low-density amorphous InGaZnO4 (5.24 g/cm³), O atom (of a hydroxyl; neighbours Ga at 2.02 Å (which has 5 O), In at 2.18 Å (5 O); H at 1.002 Å; 1.0 Å from the defect) at interstitial H (charge -1; as a hydroxyl; nearest metals Ga at 2.5 Å, In at 2.6 Å, In at 2.9 Å, Ga at 2.9 Å and In at 3.0 Å) by HSE06 ΔSCF on r²SCAN geometries (remark: a learned potential made the glass; metals trap two of the electrons, and in HSE06 such forms are almost never as stable as charge +1; includes a lasting rearrangement of the glass; without the cell's charged background, about 0.2 eV higher per unit of positive charge) => O 1s core-level shift (CLS) from the mean O binding energy in the pristine film 0.69 eV